Simulation summary

1. 4H-silicon carbide, Er incorporated on the C sublattice, 4H polytype, Er displaced from the quasi-cubic C site into a vacancy-interstitial-like configuration, q = +3, defect density 1e20 cm^-3, without phonon-carrier scattering, within the RTA at 300 K: PBEsol (partly with r²SCAN force constants) + T-matrix and Boltzmann transport (remark: the same calculation in r2SCAN missed its lab check on dopants that give free carriers; the defect's scattering is probably a little low; from a small supercell, whose images affect the defect strongly; sensitive to a small gap between the defect's levels) phonon frequency at 50% cumulative lattice thermal conductivity 2.3 THz, MFP below which phonons contribute 50% of the lattice thermal conductivity 190 nm